Compound	Symmetry	Functional	ρ_calc [g/cm3]	Formation energy with respect to competing phases [meV per atom]	Cohesive energy [eV/atom]
GdO6Sc3	Ibca, orthorhombic	r2SCAN	5.02	48	7.10